DFT results

- Ni4SiGe3 (space group Pm, No. 6), +1.5% uniaxial strain along [100], other dimensions held: PBE calculated band gap 0.00 eV
- demicheleite-(Cl) (BiSCl) (space group Pnma): PBE0@PBE calculated band gap 3.17 eV; vs measured: band gap = 1.89 eV (SbSI type)
- FeTeSe (space group Pmn2_1, No. 31): r2SCAN calculated band gap 0.61 eV
- In4Se3S (space group P3m1, No. 156), -0.5% uniaxial strain along [1-100]: PBE+D3 calculated band gap 0.42 eV
- HAlO2 (space group Pmn2_1, No. 31): HSE06@PBE calculated band gap 7.98 eV
- In3GaTeSe3 (space group Pm, No. 6), -0.75% biaxial strain in the (001) plane: PBE0@PBE calculated band gap 1.70 eV
- Si3CGe2 (space group P3m1, No. 156), +2.25% biaxial strain in the (0001) plane: PBEsol calculated band gap 0.00 eV
- MgB2I8 (space group P-3m1, No. 164): HSE06@PBE calculated band gap 1.66 eV
- lithium antimonide LiSb2 (space group Cmcm, No. 63), +1.5% biaxial strain in the (100) plane, other dimensions held: r2SCAN+D3(BJ) calculated band gap 0.00 eV
- lead zirconium niobium oxide Pb2ZrNbO6 (space group Pmm2, No. 25): optB88-vdW calculated band gap 0.00 eV
- LaNiGa2 (space group Cmmm), at 12 GPa: LDA (VWN) calculated band gap 0.00 eV
- PdNi3 intermetallic (space group P4/mmm, No. 123): SCAN calculated band gap 0.00 eV
- silver copper scandium sulfide AgCuSc2S4 (space group I-4, No. 82): PBEsol calculated band gap 1.29 eV
- Li4Fe4As3Bi (space group P4mm, No. 99), spins ferromagnetic: AM05 calculated band gap 0.00 eV
- titanium oxide TiO2 (space group P4_2/mnm, No. 136), on the lattice of SnO2: PBE calculated band gap 1.49 eV; vs measured: unstrained TiO2 (rutile, P42/mnm): band gap = 3.02 eV (indirect)
- MgTiO3 (space group P4mm): HSE06+D3(BJ) calculated band gap 4.77 eV; vs measured: MgTiO3 (geikielite, R-3): band gap = 3.7 eV